## MgZnO2 [P3m1], +1.2% biaxial strain in the (0001) plane
GGA-PBE results
out-of-plane strain ε$_⊥$ for the (0001) orientation: -1.280 %

## ordered TiSe$_{1.5}$Te$_{0.5}$ [P3m1, trigonal], -0.5% biaxial strain in the (0001) plane
PBE+D3(BJ) results
out-of-plane strain ε$_⊥$ for the (0001) orientation: 0.441 %

## ordered MnS$_{0.5}$Se$_{0.5}$ [R-3m, rhombohedral], +3% biaxial strain in the (0001) plane
GGA-PBEsol results
out-of-plane strain ε$_⊥$ for the (0001) orientation: -2.769 %

## hexagonal boron nitride, -1.5% biaxial strain in the (0001) plane
rev-vdW-DF2 results
out-of-plane strain ε$_⊥$ for the (0001) orientation: -0.255 %

## Ga$_6$N$_5$P [P3m1, trigonal], +2% biaxial strain in the (0001) plane
GGA-PBEsol results
out-of-plane strain ε$_⊥$ for the (0001) orientation: -0.951 %

## Nb$_4$BPTe$_2$ [P-3m1, trigonal], -1.5% biaxial strain in the (0001) plane
GGA-PBE results
out-of-plane strain ε$_⊥$ for the (0001) orientation: 1.744 %

## Cu$_3$Zn$_2$ [R-3m, rhombohedral], +1.5% biaxial strain in the (0001) plane
GGA-PBE results
out-of-plane strain ε$_⊥$ for the (0001) orientation: -1.460 %

## ZrTa3Nb4N8 [P3m1], -0.5% biaxial strain in the (0001) plane
r²SCAN results
out-of-plane strain ε$_⊥$ for the (0001) orientation: 0.253 %

## β-chromium heminitride, +1.5% biaxial strain in the (0001) plane
GGA-PBEsol results
out-of-plane strain ε$_⊥$ for the (0001) orientation: -1.627 %

## elemental silicon-XII, -1% biaxial strain in the (0001) plane
GGA-PBEsol results
out-of-plane strain ε$_⊥$ for the (0001) orientation: 0.631 %

## ordered W$_{0.5}$Mo$_{0.5}$Te$_2$ [P-6m2, hexagonal], -1% biaxial strain in the (0001) plane
rev-vdW-DF2 results
out-of-plane strain ε$_⊥$ for the (0001) orientation: 0.498 %

## Sc2GaAlN4 [P3m1], -2% biaxial strain in the (0001) plane
GGA-PBEsol results
out-of-plane strain ε$_⊥$ for the (0001) orientation: 2.050 %

## Ni3CuAl4 [R-3m], -1% biaxial strain in the (0001) plane
GGA-PBEsol results
out-of-plane strain ε$_⊥$ for the (0001) orientation: 0.504 %

## Pb$_3$Ge$_3$WO$_{12}$ [R3, rhombohedral], -1% biaxial strain in the (0001) plane
GGA-PBEsol results
out-of-plane strain ε$_⊥$ for the (0001) orientation: 0.812 %

## Li$_2$AuP [P6$_3$/mmc, hexagonal], -1.2% biaxial strain in the (0001) plane
GGA-PBEsol results
out-of-plane strain ε$_⊥$ for the (0001) orientation: 0.443 %

## ordered Mg$_{0.5}$Cd$_{0.5}$ [P3m1, trigonal], +4.5% biaxial strain in the (0001) plane
GGA-PBE results
out-of-plane strain ε$_⊥$ for the (0001) orientation: -3.602 %

## AgIn [R-3m, rhombohedral], +2% biaxial strain in the (0001) plane
GGA-PBEsol results
out-of-plane strain ε$_⊥$ for the (0001) orientation: -1.551 %

## GaGe$_2$SbTe$_5$ [P3m1, trigonal], -0.75% biaxial strain in the (0001) plane
rVV10 results
out-of-plane strain ε$_⊥$ for the (0001) orientation: 0.878 %

## WNbP2Br2 [P-6m2, hexagonal], (0001) biaxial strain, ε = +0.8%
rev-vdW-DF2 results
out-of-plane strain ε$_⊥$ for the (0001) orientation: -0.535 %

## CoAgCuPd [P3m1, trigonal], +2.4% biaxial strain in the (0001) plane
GGA-PBEsol results
out-of-plane strain ε$_⊥$ for the (0001) orientation: -2.090 %

## 2H-WSe2 [P63/mmc], -2.25% biaxial strain in the (0001) plane
PBE+D3(BJ) results
out-of-plane strain ε$_⊥$ for the (0001) orientation: 0.903 %

## TaMoSSe$_3$ [P3m1, trigonal], -1% biaxial strain in the (0001) plane
PBE+D3(BJ) results
out-of-plane strain ε$_⊥$ for the (0001) orientation: 0.258 %

## PbIrPAs [P3m1, trigonal], +1% biaxial strain in the (0001) plane
r²SCAN results
out-of-plane strain ε$_⊥$ for the (0001) orientation: -0.613 %

## ordered Mg$_{0.25}$Zn$_{0.75}$O [P3m1, trigonal], +1.2% biaxial strain in the (0001) plane
GGA-PBE results
out-of-plane strain ε$_⊥$ for the (0001) orientation: -1.174 %